Simulation summary

dissociative electron ionisation of an isolated Si(O)H2 molecule into SiH2⁺, atomic oxygen and 2 outgoing electrons; B2GP-PLYP-D3(BJ)//ωB97X-D3(BJ) (remark: not checked against measurements); thermochemical threshold at 0 K 15.21 eV
Cl adatom on Cu(111); PBEsol (remark: the same calculation in r2SCAN+rVV10 missed its lab check on barriers); adatom migration barrier for hopping in the most favourable direction 0.091 eV